According to r2SCAN meta-GGA, an O atom (bonded to 1 Ga and 2 Zn; 3.34 Å from the defect) at interstitial H (charge +1; as a hydroxyl; nearest metals Zn at 2.4 Å, Zn at 2.4 Å, In at 2.6 Å, Zn at 2.7 Å and In at 2.9 Å) in amorphous phase of InGaZnO4 (3 K/ps quench) (remark: such values missed their lab check; a learned potential made the glass) has a ¹⁷O quadrupolar coupling constant C_Q of 5.09 MHz and an asymmetry η_Q of the quadrupole coupling tensor of 0.40.